{"formula": "N2 adsorbed on the MeCp-precovered Rh(111) surface (1.9 MeCp/nm²)", "case": "lateral cell area: 1.57 nm²", "xc": "rev-vdW-DF2", "minimum bond length from adsorbed-species nitrogen to surface rhodium [angstrom]": 1.90, "length of the N–N bond in the adsorbed state [angstrom]": 1.12}